r2SCAN+rVV10 run on amorphous SiBCN containing 8 atomic percent hydrogen (modeled as Si28B24N54C8H10), reaction B-N + NH3 → B-NH2 + H-N of one molecule with one B-N bond, at one 1.58 Å bond picked as typical, with the attacked B bonded to 3 N, and the leaving N to 3 B and 1 Si at angles of 103°, 106° and 136° to the bond, with the molecule beside it, before it reacts (remark: the glass is a bond-switching model; other bonds change too) finished: distance between the attacked B and the leaving N = 1.60 angstrom, interatomic distance from the attacked B center to the N of the reacting molecule = 3.39 angstrom, distance between the attacking molecule's nitrogen and the transferring hydrogen = 1.02 angstrom, N···H distance (leaving atom to transferred atom) = 2.58 angstrom